Computed values

According to r2SCAN, Ni2Y5Si (space group No. 140) has an electrons per atom (filled shells, Y 4d) of 2.1, a band centre from the Fermi level (filled shells, Y 4d) of -1.68 eV, an electrons per atom (filled shells, Ni 3d) of 8.9, a band centre from the Fermi level (filled shells, Ni 3d) of -1.94 eV, an electrons per atom (filled shells, Si 3p) of 3.3 and a band centre from the Fermi level (filled shells, Si 3p) of -2.13 eV.
At the r2SCAN level, ZnPd14As (space group No. 38) shows an electrons per atom (filled shells, Pd 4d) of 9.3, a band centre from the Fermi level (filled shells, Pd 4d) of -2.54 eV, an electrons per atom (filled shells, Zn 3d) of 10, a band centre from the Fermi level (filled shells, Zn 3d) of -7.21 eV, an electrons per atom (filled shells, As 4s) of 1.7 and a band centre from the Fermi level (filled shells, As 4s) of -11.86 eV.
At the r2SCAN level, Tl2Zn2Si8O19 (space group C2) shows an electrons per atom (filled shells, Si 3p) of 0.9, a band centre from the valence band top (filled shells, Si 3p) of -5.33 eV, an electrons per atom (filled shells, O 2p) of 5.2 and a band centre from the valence band top (filled shells, O 2p) of -3.36 eV.
According to r2SCAN+U, WV2CsO8 (space group No. 164) has an electrons per atom (filled shells, O 2p) of 4.8 and a band centre from the Fermi level (filled shells, O 2p) of -4.76 eV.
At the r2SCAN+rVV10 level, C6H18B10O2 (space group No. 2) shows an electrons per atom (filled shells, C 2p) of 2.8, a band centre from the valence band top (filled shells, C 2p) of -4.61 eV, an electrons per atom (filled shells, H 1s) of 0.8, a band centre from the valence band top (filled shells, H 1s) of -3.72 eV, an electrons per atom (filled shells, B 2p) of 2.2 and a band centre from the valence band top (filled shells, B 2p) of -3.47 eV.
According to r2SCAN, Ga2RhY5 (space group No. 55) has an electrons per atom (filled shells, Y 4d) of 1.9, a band centre from the Fermi level (filled shells, Y 4d) of -1.66 eV, an electrons per atom (filled shells, Rh 4d) of 8.4, a band centre from the Fermi level (filled shells, Rh 4d) of -2.83 eV, an electrons per atom (filled shells, Ga 4s) of 1.2 and a band centre from the Fermi level (filled shells, Ga 4s) of -6.11 eV.
According to r2SCAN+rVV10, C11H12N2O3S (space group No. 2) has an electrons per atom (filled shells, N 2p) of 3.7, a band centre from the valence band top (filled shells, N 2p) of -6.07 eV, an electrons per atom (filled shells, S 3p) of 4.4 and a band centre from the valence band top (filled shells, S 3p) of -1.11 eV.
At the r2SCAN+rVV10 level, RuPtSb6 (space group C2/m) shows an electrons per atom (filled shells, Ru 4d) of 7.6, a band centre from the Fermi level (filled shells, Ru 4d) of -2.54 eV, an electrons per atom (filled shells, Pt 5d) of 8.9, a band centre from the Fermi level (filled shells, Pt 5d) of -4.52 eV, an electrons per atom (filled shells, Sb 5s) of 1.7 and a band centre from the Fermi level (filled shells, Sb 5s) of -9.74 eV.